We ran SCAN on PtSeSn (P213) and found that its calculated widest gap near the Fermi level is 0.536 eV and its calculated gap between filled and empty levels is 0.536 eV.
We ran r2SCAN on antimony at the selenium position (next to 3 W) in S2Se2TaW (P3m1) (1 of 8 replaced) (remark: doubtful: it includes the strain energy of another functional's geometry) and found that its substitution energy is 2.23 eV.
We ran PBE on a neutral Al vacancy in zinc-blende AlAs (F-43m) (54-atom cell) and found that its mean outward shift of the defect site's first shell of neighbours is -0.079 Å and its largest shift of a host atom is 0.079 Å.
When La4Hf2ZrO12 (R-3) is calculated with MACE-MPA-0 (machine-learned potential), the elastic constant C44 is 72.22 GPa, the highest zone-centre vibration of the computed cell is 703.4 cm⁻¹, the energy of mixing from La4Zr3O12 and La4Hf3O12 in the R-3 structure is 2.575 meV/atom, the Poisson's ratio (Hill average) is 0.287, the longitudinal speed of sound in a polycrystal is 5.622 km/s and the transverse speed of sound in a polycrystal is 3.072 km/s.
We ran PBE on Cd2Ni3Sn2(001) (C2/m) (9.8-Å-thick slab) and found that its mean distance to the nearest neighbour is 2.565 Å, its distance between the film's outermost nuclei is 8.252 Å and its shortest distance between two atoms is 2.475 Å.
We ran HSE06@PBE on a (100) film of ordered Ga0.5Al0.5N (~10 Å slab cut parallel to {11-20} of the hexagonal parent structure, with Sb occupying the outermost Al sites) and found that its electron affinity is 2.56 eV.
When the (100) surface of IrPtGe2 (Pmn21) (9.1 Å film) is calculated with PBEsol, the work function is 4.90 eV.
We ran PBEsol on aluminum at the silicon position (next to 6 Co, 1 Ru and 6 Si) in Co3RuSi4 (R3) (with 12.5% aluminum) and found that its density of states within about 0.4 eV of the Fermi level is 0.591 states/eV per atom, its spin polarisation near the Fermi level is -20.66 %, its net spin moment of the cell is 2.122 μB and its largest spin moment on one atom is 0.336 μB.